Simulation summary

PBEsol run on In₂Cs₄SeCl₉ (I4/mmm, no. 139), intermediate pair configuration finished: net spin magnetisation per cell = 2 μB, largest local spin magnetic moment μ_spin = 0.556 μB, E_int of the pair (< 0 for attraction) = -0.166 eV
PBEsol run on fergusonite NbLuO₄, P-on-O substitution (PO) (4-fold site), 12.5% P doping finished: net spin magnetisation per cell = 1 μB, largest local spin magnetic moment μ_spin = 0.402 μB
r²SCAN run on FeCaOSe (Pnma, no. 62), neutral Fe vacancy (VFe), 32-site supercell finished: net spin magnetisation per cell = 4 μB, largest local spin magnetic moment μ_spin = 3.592 μB
rVV10 run on InTeI (C2/m, no. 12), neutral In vacancy (VIn), 36-site supercell finished: net spin magnetisation per cell = 1 μB, largest local spin magnetic moment μ_spin = 0.339 μB
r²SCAN run on palmierite-type Nb₂Ba₃O₈, Ge-on-O substitution (GeO) (2-fold site), 1 in every 32 substituted finished: net spin magnetisation per cell = 2 μB, largest local spin magnetic moment μ_spin = 0.624 μB
r²SCAN+D3(BJ) run on WLa₂O₆ (P2₁/c, no. 14), neutral H at an interstitial site (Hᵢ), 36-site supercell finished: net spin magnetisation per cell = 1 μB, largest local spin magnetic moment μ_spin = 0.411 μB
r²SCAN run on GdVO4 (I41/amd), Zr substituting for V, 25% Zr finished: net spin magnetisation per cell = 27 μB, largest local spin magnetic moment μ_spin = 6.939 μB
optB88-vdW run on MnFe4PdNi4 (P4mm), Pt substituting for Fe (site 2 of 4), 25% Pt (remark: doubtful) finished: net spin magnetisation per cell = 14.25 μB